crystal  symmetry  method  remark  net magnetic moment μ [μB/atom]
LiNi2Si  Fm-3m  r²SCAN  -  0.00
orthorhombic BaZn2O3  Immm, orthorhombic  vdW-DF3-opt2  -  0.00
orthorhombic Li4TiO4 (lithium orthotitanate)  Cmcm, orthorhombic  r2SCAN+rVV10  -  0.00
LaYO3  R3c  r²SCAN  -  0.00
tetragonal Ra4Zr3TiO12  P4/mmm, tetragonal  HSE  -  0.00
Mg2Al2Se5  P-3m1  vdW-DF3-opt2  -  0.00
monoclinic Li2MnSnSe4  Pc, monoclinic  r²SCAN  -  0.00
FePd2Pt5  I4/mmm  r²SCAN  -  0.74
rhombohedral Y2Rh3In  R-3m, rhombohedral  r²SCAN  -  0.00
orthorhombic Mn2Pt5Ge  Pbam, orthorhombic  r2SCAN+rVV10  -  0.00
Ba2YCu3O7  Pmmm  GGA-PBEsol  -  0.00
VMo2O6  P42/mnm  r2SCAN+U  -  0.56
tetragonal CaHf2Ir3  P4/mmm, tetragonal  r²SCAN  the magnetic order is undecided  0.01
monoclinic Ag2HgSiTeS3  Cm, monoclinic  r²SCAN  -  0.00
MoIr7  Fm-3m  r²SCAN  -  0.00
Ga2BiAs  I-42d  r2SCAN+rVV10  -  0.00
orthorhombic Sc5Pd2  Cccm, orthorhombic  r²SCAN  -  0.00
orthorhombic Tl2SeS  Fmmm, orthorhombic  r²SCAN  -  0.00
monoclinic CsO3 (cesium ozonide)  P2_1/c, monoclinic  HSE  the magnetic order is undecided  0.00
VSCl  Pmmn  r²SCAN  the magnetic order is undecided  0.67
Ag2SiSeS2  Cmc21  HSE06+D3  -  0.00
sulfoapatite Ba10(PO4)6S  -  r²SCAN  -  0.00
elpasolite cesium silver bismuth bromide  -  r2SCAN+rVV10  -  0.00
NbS2BrCl  P-1  r2SCAN+rVV10  -  0.00